Q: What does r²SCAN+rVV10//rev-vdW-DF2 give for the Mo(C2H5)F4 + H → MoF4 + C2H6 reaction with all species adsorbed on Mo(110) (remark: the same calculation in rev-vdW-DF2 missed its lab check)?
A: The activation energy relative to the separately adsorbed reactants is 1.16 eV.

Q: What does optB88-vdW//rev-vdW-DF2 give for the reaction CCHCH2CC* + O* → CCHCHCC* + OH* on Ru(0001) (remark: the same calculation in rev-vdW-DF2 missed its lab check)?
A: The activation energy relative to the separately adsorbed reactants is 1.60 eV.